First-principles data

AsCsZn (space group P4/nmm, no. 129) was studied in PBEsol, where its bulk modulus B_0 equals 18 GPa.